First-principles data

Formula & Symmetry & System & Method & Remark & Result \\
\hline
non-crystalline In-Zn oxide of metal composition In:Zn = 2:1 & - & O atom (neighbours Zn at 1.92 Å (which has 4 O), In at 2.05 Å (5 O), In at 2.07 Å (6 O); 3.07 Å from the defect) at interstitial H (charge -1; as H on metal; nearest metals In at 1.8 Å, In at 2.0 Å, Zn at 2.9 Å, Zn at 3.1 Å and In at 3.4 Å) & HSE06 on r2SCAN geometries & such values missed their lab check; a learned potential made the glass; usually not the lowest form at this charge & ¹⁷O quadrupole coupling constant (C_Q) 5.11 MHz; EFG asymmetry parameter η 0.61 \\
AlN(10-10) slab with a single H adsorbed on every top-layer N and a single NH$_2$ on every top-layer Al & - & band of the N-H stretch of weakly hydrogen-bonded NH bonded to Al and Si (one mode per cell) at the reacting site after the step N-H* + SiMe3(NMe2) → N-SiMe3* + HNMe2, 0.9 nm² cell & r2SCAN+rVV10 & not checked against measurements; the product may have lower forms & surface-normal component of the infrared intensity per cell 0.8 km/mol \\
wurtzite GaN & P63mc & B on Ga's site next to Sc on Ga's site, in its lowest form at each charge & DFT (r2SCAN) & not checked against measurements & relaxation volume of the defect with charge +1, electron chemical potential at the VBM -0.6 Å³; ΔV$_{rel}$ (q = +1, E$_F$ = E$_C$) 5.1 Å³; formation energy shift per percent of tensile biaxial (001) strain, q = +1, at E$_F$ = E$_V$ -73 meV/%; dE_f/dε for uniaxial stress ∥ [100] (ε > 0 in tension, q = +1, E$_F$ = E$_{VBM}$, min. over orientations) -59 meV/%; max. dE_f/dε over orientations (uniaxial stress ∥ [100], tensile ε > 0, q = +1, E$_F$ = E$_{VBM}$) 45 meV/% \\
reaction Ir(CH2CHCHCH2)(Cp)* → Ir(cyclo[CCHCHCHCH])(CH2CHCHCH2)* + H* on Ir(211) precovered with 5.5 H per nm² & - & 1.82 nm² cell & harmonic transition-state theory on RPBE//rev-vdW-DF2 & may be too fast, as any rise to the separated fragments isn't counted & log10 of the forward rate constant in s⁻¹ at 200 °C -1.0; log10 of the forward rate constant in s⁻¹ at 300 °C 1.3; log10 of the forward rate constant in s⁻¹ at 400 °C 2.8; log10(s$_r$) at 300 °C, with s$_r$ the reactive sticking coefficient without blocking by the layer -7.2 \\
Si0.5Ge0.5(100)-(2×1), with one Cl on each dimer atom & - & F atom (bonded to Si and Ge of the surface) of reacted XeF2 (split into Xe (with no bond to the surface), F (on Ge and Si) and F (on Si)), coverage 0.82 per nm² & PBEsol ΔSCF on r2SCAN+rVV10 geometries & its lab check passed, but had no case like this; one random arrangement of the alloy; other products may be lower & BE(F 1s) relative to E$_{vac}$ of the surface prior to adsorption (single-line experimental calibration) 691.73 eV \\
a-InGaZnO (In:Ga:Zn = 1:2:1) & - & O atom (bonded to 2 In and 2 Ga; 3.06 Å from the defect) at interstitial H (charge +1; as a hydroxyl; nearest metals Ga at 2.5 Å, Ga at 2.5 Å, Zn at 2.9 Å, In at 3.0 Å and In at 3.9 Å) & LAK on r2SCAN geometries & such values missed their lab check; a learned potential made the glass & ¹⁷O quadrupole coupling constant (C_Q) -2.64 MHz \\
amorphous SiO2 with 4.1 OH per nm² & - & Ru atom (bonded to 2 O of the surface) of the adsorbed product of the step O-H* + O-Ru(C5H5)* → (O)2Ru* + CpH (earlier: RuCp2 binds at O-H and loses Cp as CpH), coverage 0.69 per nm² & r2SCAN+rVV10 & one small patch, and a learned potential made the glass; the surface is metastable, as it has a lower form; the product may have lower forms & minimum Ru–O bond distance to the substrate 1.91 Å; length of the longest bond from ruthenium to surface oxygen 1.92 Å; vertical distance above the highest heavy atom of the adsorbate-free surface -0.1 Å \\
sp²-bonded a-BN with one extra Y atom & - & charge +1, Fermi level at mid-gap, mean over cells' lowest sites & HSE06 on r2SCAN geometries & not checked against measurements; the glass is a bond-switching model; the glass settled further in some cells & solution energy relative to a free Y atom -6.22 eV \\
wurtzite AlN co-doped with In (8.33% of cation sites) and Gd (8.33% of cation sites) & - & stress-free, one quasi-random Al40In4Gd4N48 cell, lowest unconstrained path found for polarization reversal in 48 formula units & DFT (r2SCAN) & not checked against measurements & barrier height for polarization switching 78.8 meV per formula unit \\
tetragonal strontium titanium oxide & - & $\mathrm{Mn_{Ti}}$ defect, charge 0, spin 3/2, about C1 symmetry, nucleus: O with 1 Ti at 1.91 Å, 1 Mn at 1.96 Å and 3 Sr at 2.68 to 2.77 Å, 1.96 Å from the atom with the most spin & DD-PBE0 on HSE06 geometries & some of the distortion may be the host's own; its structure isn't quite that of the measured centre & isotropic ¹⁷O HFCC 0.59 MHz; ¹⁷O dipolar hyperfine coupling T (A∥ = a$_{iso}$ + 2T) 1.68 MHz; quadrupolar coupling constant χ of oxygen-17 -3.45 MHz; spin density integrated over the atom's Voronoi cell 0.011 electrons \\
4H-carborundum & P6$_3$mc & $\mathrm{Zn_{Si}}$ defect, on the hexagonal site of Si, net spin 2 μB at charge 0 and 1 μB at charge -1, in a metastable form at charge 0 and -1 & DD-r2SCAN + one-dimensional multiphonon theory with HSE06 coupling & the spin is unsure; the carrier changes its orbital on the way; from an extrapolated curve; other routes probably dominate; such values missed their lab check badly, and real capture can be far faster & hole capture cross section by direct multiphonon emission at 300 K for the defect in charge state -1 1.1e-15 cm² \\
non-crystalline In-Zn oxide of metal composition In:Zn = 1:5 & - & In atom (neighbours O at 2.06, 2.09, 2.20, 2.25, 2.30 and 2.31 Å; nearest metal Zn at 2.85 Å), defect-free, quenched sample 3 & r2SCAN ΔSCF & not checked against measurements; a learned potential made the glass & In 3d XPS binding energy shift vs. the mean over In atoms in the defect-free film -0.37 eV \\
monoclinic (P21/c) Hf0.5Zr0.5O2 with Ba on 6.25% of the cation sites and W on 6.25% of the cation sites & - & stress-free, one quasi-random Hf14Zr14Ba2W2O64 cell & DFT-LDA & - & average clamped static dielectric constant 23.0; lowest eigenvalue of the clamped static dielectric tensor 18.8; intermediate principal static κ at fixed strain 23.4; largest principal static relative permittivity ε^S 27.0 \\
oxygen vacancy in amorphous indium–tin oxide (In:Sn atomic ratio 9:1) & - & - & DFT (r2SCAN) & a learned potential made the glass; not checked against measurements & site-to-site spread (SD) of the lowest single-jump vacancy barrier, q = +2 0.26 eV \\
freestanding rutile-type TiO$_2$ (P42/mnm) nanosheet with (110) faces and a thickness of 6 cation layers & - & 2×1 cell, bare, doped with 1 N for O and 1 F for O per 38 Å² cell, dopants in the middle layers & r2SCAN on r2SCAN+rVV10 geometries & not checked against measurements & N substitution energy, HF and NH$_3$ consumed and H$_2$O produced 1.549 eV per N; absolute difference in vacuum-level step between the doped and undoped films 0.13 eV \\
dissociation of adsorbed HF into F* and H* on Rh(111) at a F precoverage of 11.9 nm⁻² & - & 1.01 nm² cell & harmonic transition-state theory on RPBE//rev-vdW-DF2 & an adsorbed state may be short-lived; the barrier may be too high, as the path starts above the reactants' lowest state; a lower path, on which other bonds change too, may exist; only an estimate, as no saddle converged & log10 of the forward rate constant in s⁻¹ at 200 °C -16.3; log10 of the forward rate constant in s⁻¹ at 300 °C -11.1; log10 of the forward rate constant in s⁻¹ at 400 °C -7.4 \\
hydroxyl-terminated monoclinic HfO$_2$ (-111) (terminal OH: 2.3 nm⁻², bridging OH: 2.3 nm⁻², H$_2$O: 2.3 nm⁻²) & - & C atom (in C9H21O3Ti; bonded to 3 H and C; one of 6 alike) of the adsorbed product of the step O-H* + Ti(OiPr)4 → O-Ti(OiPr)3* + iPrOH, coverage 0.76 per nm² & r2SCAN ΔSCF on r2SCAN+rVV10 geometries & its lab check passed, but had no case like this; the product may have lower forms & BE(C 1s) relative to E$_{vac}$ of the surface prior to adsorption (single-line experimental calibration) 289.61 eV \\
ordered Hf$_{0.5}$Zr$_{0.5}$O$_2$ & Pc & ($\mathrm{Ta_{Hf}}$–$\mathrm{V_{O}}$) defect complex, an ordered alloy, in its lowest form at each charge & DD-r2SCAN & the supercell may bias an open shell's anisotropy; not checked against measurements & P$_{min}$ (q = 0), lowest principal value of the elastic dipole tensor P$_{ij}$ (P > 0 for expansion) -7.5 eV; middle principal value of the elastic dipole tensor P$_{ij}$ at q = 0 (positive = expands the crystal) -4.2 eV; largest eigenvalue of the defect force-dipole tensor at charge 0 (positive when the defect expands the lattice) -2.9 eV \\
gas-phase dissociation MgCpPh⁺ → MgPh⁺ + Cp & - & - & ωB97M-V//ωB97X-D3(BJ) & not checked against measurements & dissociation energy (T = 0 K) 2.39 eV \\
adsorbate-free Mo (110) facet & - & C atom (in C4H12N2Ti; bonded to 3 H and N; C-N 1.44 Å) of the adsorbed product of the step Ti(NMe2)3* → Ti(NMe2)2* + NMe2* (earlier: Ti(NMe2)4 dissociates at its bond to NMe2), coverage 0.89 per nm² & RPBE ΔSCF on r2SCAN+rVV10 geometries & not checked against measurements; the product may have lower forms; the hole is probably overscreened in this small cell & core-level C 1s binding-energy shift (relative to C bonded to 3 H and N in gaseous Ti(NMe2)4, a mean over 8 such atoms, after adding the adsorbate-free surface's work function) -0.70 eV \\
bare Ti(0001) & - & ordered monolayer of the thiol C18H38S (R-SH → RS* + ½ H2, R = octadecyl), 3.85 molecules per nm², 2 per cell & optB88-vdW on rev-vdW-DF2 geometries & this kind of calculation missed its lab check; r2SCAN+rVV10's magnetism here may be an artefact; such changes were mostly too negative; noisy by about 0.05 eV; without spin, though the layer may be magnetic & overlayer-induced change in work function ΔW -1.71 eV \\
interstitial H near the interface of amorphous Al2O3 on amorphous SiO2 & - & 4.7 Å into the amorphous SiO2 from interface 1, bonded to 1 O at charge +1, bonded to 1 Si at charge -1 & DFT (r2SCAN) & one site in one model; includes a wider rearrangement of the stack; not converged with the cell's size; the same calculation in HSE06 missed its lab check & Fermi level above the amorphous Al$_2$O$_3$ VBM at which charge states +1 and -1 have equal formation energy 3.16 eV \\
a-InGaZnO (In:Ga:Zn = 3:2:1) & - & O atom (bonded to 2 In and 1 Ga; 2.57 Å from the defect) at an O vacancy with one H 2.4 Å away (charge -1; as H on metal; the missing O was bonded to 1 In, 1 Ga and 2 Zn; the metals nearest to the vacant site are In at 1.7 Å, In at 1.9 Å, Ga at 2.5 Å, In at 2.5 Å and In at 3.4 Å) & LAK on r2SCAN geometries & such values missed their lab check; a learned potential made the glass; it may ionize in a larger cell; metals trap two of the electrons, and in HSE06 such forms are almost never as stable as charge +1 & ¹⁷O quadrupole coupling constant (C_Q) 4.96 MHz \\
YAG (yttrium aluminum garnet) & - & vanadium incorporated on the Al sublattice, on the 16a site with 6 O neighbours at a mean 1.92 Å & G0W0 from r2SCAN + r2SCAN relaxation energies & less sure for a partly filled d or f shell; the host's gap may be too narrow; not converged with the cell's size; not checked against measurements & (+2/+1) level relative to the valence band maximum 2.05 eV \\
Nb at the Σ7 (0001) twist grain boundary in hcp Ru & - & one solute atom per 1.33 nm² & DFT (r2SCAN) & not checked against measurements & energy change on moving the solute from a substitutional site in bulk Ru to its most stable site on either fracture surface -0.52 eV \\
atomic I adsorbed on Si-terminated CoSi2(111) precovered with 1.3 iPr-amd per nm² & - & 1.49 nm² cell, iPr-amd: N,N'-diisopropylacetamidinate & rev-vdW-DF2 & - & minimum bond length from adsorbed-species iodine to surface silicon 2.69 Å; minimum bond length from adsorbed-species iodine to surface cobalt 2.77 Å \\
zinc-blende aluminium arsenide & F-43m & $\mathrm{C_{i}}$ defect, in the lowest form on its migration path & hybrid DFT (HSE06) & a rival form or path lies close; not checked against measurements & relaxation volume of the defect with charge -2, electron chemical potential at the VBM 2.8 Å³; ΔV$_{rel}$ (q = -2, E$_F$ = E$_C$) 9.6 Å³ \\
step AlH(CH$_3$)$_2$* + CuI* → AlH(CH$_3$)$_2$I* + Cu* on the η2-CuAl(001) surface terminated by Al/Cu (setting b < c < a) & - & - & harmonic transition-state theory on optB88-vdW//rev-vdW-DF2 & the same calculation in rev-vdW-DF2 missed its lab check on barriers & lg(k$_f$/s⁻¹) at 200 °C, site-normalised, unit coverages 3.1; lg(k$_f$/s⁻¹) at 300 °C, site-normalised, unit coverages 4.9; lg(k$_f$/s⁻¹) at 400 °C, site-normalised, unit coverages 6.2; common logarithm of the rate constant of the back reaction in s⁻¹ per site, at 300 °C and unit coverages 7.3 \\
the aqueous cleavage of the Ge-Ge bond of GeH(GeH3)(OH)-GeH3 (a cluster model of germanium) by F⁻ with NH4⁺ & - & 3 further explicit waters, etchant at 1 mol/L, its parts already together, direct path with no adduct & ωB97M-V/SMD//B3LYP-D4 & this method missed its lab check; no saddle was found, so a constrained structure stands in for it & relative free energy of TS2 at 25 °C (Ge-O bond formation, separated reactants taken as zero) 115.7 kJ mol⁻¹ \\
LiTaO3 & R3c & LiNbO3-type structure, in biaxial tension in (11-20), equal strains in the plane, free along its normal & DFT (r2SCAN) & past the first instability in r2SCAN & strain energy E$_s$ at biaxial strain ε = 8% 97.1 meV atom⁻¹; strain energy E$_s$ at biaxial strain ε = 10% 138.5 meV atom⁻¹; strain energy E$_s$ at biaxial strain ε = 12% 182.7 meV atom⁻¹; strain energy E$_s$ at biaxial strain ε = 14% 229.0 meV atom⁻¹; strain energy E$_s$ at biaxial strain ε = 15.2% 257.8 meV atom⁻¹; strain energy E$_s$ at biaxial strain ε = 16% 276.4 meV atom⁻¹ \\
oxygen vacancy near the interface between Al$_2$O$_3$ and As-terminated GaAs(001) & - & 2.5 Å into the amorphous Al2O3 from interface 1, the upper As-terminated (001) face of GaAs against Al2O3, at a site bonded to 3 Al & DFT (r2SCAN) & one site in one model; a lower structure may be missing; the same calculation in HSE06 missed its lab check & disproportionation energy U_eff for 2 D^q → D^(q+1) + D^(q−1), q = +1 -0.25 eV \\
β-Si3N4(0001) with 6.0 OH and 6.0 NH per nm² & - & N atom (in C11H24N3Zr; bonded to 2 C and Zr; N-C 1.45 Å, N-Zr 2.11 Å) of reacted ZrCp(NMe2)3 (turned into C11H24N3Zr (with H from the slab, on O)), coverage 0.67 per nm² & r2SCAN+rVV10 & the surface is metastable, as it has a lower form; other products may be lower & vertical distance above the highest heavy atom of the adsorbate-free surface 3.9 Å \\